According to PET-OMat-S (machine-learned potential), AlFe2V (Fm-3m, No. 225) (biaxially strained by -1% in the (001) plane) has a volume of 11.4 Å³ per atom.